First-principles data

Calculations on an O atom (neighbours Zn at 2.09 Å (which has 4 O), In at 2.11 Å (5 O), In at 2.19 Å (6 O), In at 2.22 Å (5 O); 2.65 Å from the defect) at an O vacancy (charge 0; the missing O was bonded to 2 In and 1 Ga; nearest metals Ga at 1.7 Å, In at 2.0 Å, In at 2.5 Å, Zn at 2.9 Å and In at 3.0 Å) in a-InGaZnO4 (cooling rate 270 K/ps) with r²SCAN with half a core hole (remark: such values missed their lab check; a learned potential made the glass) yield an O K-edge onset energy relative to that of the same atom in the defect-free cell of -0.65 eV and an O K-edge absorption centroid shift relative to the same atom without the defect of -0.32 eV.